Calculated properties

* Zr4Ti2BSb2 in Amm2, +1% biaxial strain in the (100) plane: PBEsol average DOS within approximately ±0.2 eV of the Fermi level 0.416 states/eV per atom, E(ε) − E(0) 2.443 meV atom⁻¹, average in-plane stress (σxx + σyy)/2 (tensile > 0) 2.174 GPa
* IrPd in I41/amd: HSE06 average DOS within approximately ±0.2 eV of the Fermi level 0.796 states/eV per atom, Fermi-surface average of vF 5.089 10⁵ m/s, Hill-averaged shear modulus GH 124.4 GPa, Young's modulus E in the Hill approximation 326.7 GPa, second-order elastic constant C11 416.9 GPa, second-order elastic constant C12 234.3 GPa
* Ru3CoAgAl4 in Fmm2, +2.4% biaxial strain in the (001) plane: HSE06 (remark: doubtful: the average over energy may be far from the value at the Fermi level itself, and can even change the other way) average DOS within approximately ±0.2 eV of the Fermi level 0.284 states/eV per atom
* Hg7Al in Fm-3m, on the lattice of Au7Al: LDA (remark: doubtful) average DOS within approximately ±0.2 eV of the Fermi level 0.262 states/eV per atom
* BaAg2VTeS2Se in P1, on the lattice of BaAg2HfTeS2Se: PBEsol average DOS within approximately ±0.2 eV of the Fermi level 0.429 states/eV per atom, degree of spin polarisation around EF 99.98 %, largest atomic spin magnetic moment 1.043 μB
* CaMgCo2Si2 in P-3m1, at 6 GPa: r2SCAN average DOS within approximately ±0.2 eV of the Fermi level 0.316 states/eV per atom, degree of spin polarisation around EF 30.48 %, largest atomic spin magnetic moment 0.568 μB
* MnAu2Ag6 in P-1: LDA average DOS within approximately ±0.2 eV of the Fermi level 0.370 states/eV per atom, degree of spin polarisation around EF -22.80 %, largest atomic spin magnetic moment 3.823 μB
* In2AlSe4 in I-4, -1.5% biaxial strain in the (001) plane: r2SCAN average DOS within approximately ±0.2 eV of the Fermi level 0.330 states/eV per atom, E(ε) − E(0) 0.924 meV atom⁻¹, average in-plane stress (σxx + σyy)/2 (tensile > 0) -0.358 GPa
* Rh7Ag in Fm-3m, +1.2% biaxial strain in the (001) plane: r2SCAN+rVV10 average DOS within approximately ±0.2 eV of the Fermi level 1.463 states/eV per atom, E(ε) − E(0) 4.284 meV atom⁻¹, average in-plane stress (σxx + σyy)/2 (tensile > 0) 4.032 GPa
* Mg2Y3Al in P-3m1: MS2 average DOS within approximately ±0.2 eV of the Fermi level 0.827 states/eV per atom
* BaPdPb3 in I4mm: LDA (remark: doubtful) average DOS within approximately ±0.2 eV of the Fermi level 0.354 states/eV per atom
* La2PdZnAs2O2 in P-4m2: LDA average DOS within approximately ±0.2 eV of the Fermi level 0.458 states/eV per atom